Compound & Symmetry & Case & Functional & Remark & Result \\
\hline
4H-silicon carbide & - & Ruᵢ, total spin moment of 1 μB in the +1 charge state and 0 μB in the 0 charge state, with a metastable structure in the 0 charge state & HISS & one charge is never the lowest (negative U); a lower electronic state was found; such barriers missed their lab check, and real ones can be far lower & classical barrier to electron trapping by the defect in charge state +1, from configuration-coordinate curves 0.01 eV; Marcus electron-capture barrier, q = +1 0.01 eV; hole capture barrier from Marcus theory (initial charge state 0) 1.77 eV \\
sapphire (aluminum oxide) & - & Feᵢ, total magnetization (μB): 1 for q = +3, 0 for q = +2 & DD-r²SCAN & a lower electronic state was found; the spin is unsure; such barriers missed their lab check, and real ones can be far lower & classical barrier to hole trapping by the defect in charge state +2, from configuration-coordinate curves 0.63 eV; hole capture barrier from Marcus theory (initial charge state +2) 0.59 eV \\
rutile (titania) & - & V_Ti, total magnetization (μB): 1 for q = -3, 0 for q = -4 & hybrid DFT (HSE06) & one charge is never the lowest (negative U); an unsure charge correction; depends on the cell's size; the host also self-traps holes; from an extrapolated curve; such barriers missed their lab check, and real ones can be far lower & classical barrier to hole trapping by the defect in charge state -4, from configuration-coordinate curves 0.23 eV; hole capture barrier from Marcus theory (initial charge state -4) 0.23 eV \\
beta-gallium(III) oxide & C2/m, No. 12 & Sr_Ga, 6-fold O-coordinated Ga site, mean distance 2.00 Å, total magnetic moment 1 μB for q = 0 and 0 μB for q = -1 & HISS & the same atoms are lower as another defect; the host also self-traps holes; from an extrapolated curve; such barriers missed their lab check, and real ones can be far lower & classical barrier to hole trapping by the defect in charge state -1, from configuration-coordinate curves 0.01 eV \\
monoclinic HfO2 & P21/c & Ba on Hf's site next to Ta on Hf's site, net spin 1 μB at charge 0 and 0 μB at charge -1, in a metastable form at charge -1 & hybrid DFT (HSE06) & one charge is never the lowest (negative U); the host also self-traps holes; from an extrapolated curve; such barriers missed their lab check, and real ones can be far lower & classical barrier to hole trapping by the defect in charge state -1, from configuration-coordinate curves 0.01 eV \\
wurtzite zinc(II) oxide & P6₃mc, No. 186 & V_Zn-N_O complex, total spin moment of 1 μB in the 0 charge state and 2 μB in the -1 charge state, with a metastable structure in the 0 charge state & DFT (r2SCAN) & one charge is never the lowest (negative U); may be a broken-symmetry spin state; such barriers missed their lab check, and real ones can be far lower & classical barrier to electron trapping by the defect in charge state 0, from configuration-coordinate curves 0.56 eV; Marcus electron-capture barrier, q = 0 0.70 eV; classical barrier to hole trapping by the defect in charge state -1, from configuration-coordinate curves 0.00 eV; hole capture barrier from Marcus theory (initial charge state -1) 0.00 eV \\
HZO (HfZrO₄) & Pc, No. 7 & C_O, O site, 2 Hf + 2 Zr neighbours at a mean 2.19 Å, net moment 1 μB at charge +3 and 0 μB at charge +2 & HISS & it has rearranged away from the named sites; such barriers missed their lab check, and real ones can be far lower & classical barrier to electron trapping by the defect in charge state +3, from configuration-coordinate curves 0.79 eV; Marcus electron-capture barrier, q = +3 0.59 eV \\
hexagonal lanthana & - & Sb_La, total spin moment of 1 μB in the -1 charge state and 0 μB in the -2 charge state, with a metastable structure in the -1 charge state & HISS & one charge is never the lowest (negative U); such barriers missed their lab check, and real ones can be far lower & classical barrier to electron trapping by the defect in charge state -1, from configuration-coordinate curves 0.19 eV; Marcus electron-capture barrier, q = -1 0.24 eV \\
w-aluminum nitride & - & P_Al, total magnetization (μB): 0 for q = 0, 1 for q = -1 & DD-r²SCAN & one charge is never the lowest (negative U); the carrier changes its orbital on the way; from an extrapolated curve; such barriers missed their lab check, and real ones can be far lower & classical barrier to electron trapping by the defect in charge state 0, from configuration-coordinate curves 0.08 eV \\
β-silicon nitride & - & V_N-C_Si complex, 3-fold Si-coordinated N site, mean distance 1.73 Å, total magnetic moment 0 μB for q = +3 and 1 μB for q = +2 & DFT (r2SCAN) & one charge is never the lowest (negative U); the carrier changes its orbital on the way; such barriers missed their lab check, and real ones can be far lower & classical barrier to hole trapping by the defect in charge state +2, from configuration-coordinate curves 0.31 eV \\
cubic yttria & Ia-3, No. 206 & Ni_Y, 6-fold O-coordinated Y site, mean distance 2.28 Å, total magnetic moment 2 μB for q = -1 and 1 μB for q = -2, metastable configuration for q = -2 & DD-r²SCAN & a real capture probably passes through an excited state; one vibration describes it poorly; such barriers missed their lab check, and real ones can be far lower & classical barrier to electron trapping by the defect in charge state -1, from configuration-coordinate curves 0.26 eV \\
InGaZnO4 & P2/m & W on In's site next to interstitial O, with its cations ordered, on the In site with 6 O neighbours at a mean 2.19 Å, net spin 0 μB at charge +3 and 1 μB at charge +2, in a metastable form at charge +3 & DFT (r2SCAN) & one charge is never the lowest (negative U); the carrier changes its orbital on the way; from an extrapolated curve; such barriers missed their lab check, and real ones can be far lower & classical barrier to electron trapping by the defect in charge state +3, from configuration-coordinate curves 0.15 eV; Marcus electron-capture barrier, q = +3 0.15 eV; hole capture barrier from Marcus theory (initial charge state +2) 0.31 eV \\